Simulation summary

At the r2SCAN+D3(BJ) level, NbMo3Se7Te [P3m1] (under 4.5 GPa) shows a lowest ω_opt(Γ) (< 0 if imaginary) of 23.92 cm^-1.